Simulation summary

tetragonal Ag7Cu [P4/mmm], (110) surface, 6.1 Å film
functional: r2SCAN
γ_surf: 1.07 J m⁻²